Simulation summary

We ran HSE06 on Cd3Nb6O11 [P-3m1, #164] and found that its computed bandgap is 1.20 eV.

We ran r2SCAN, intrinsic part, bands filled at 300 K on RbPtAg [Pc, #7] and found that its r2SCAN spin Hall conductivity with spin polarization parallel to the spin current is 607 ħ/e S/cm and its σSH (r2SCAN) is 358 ħ/e S/cm.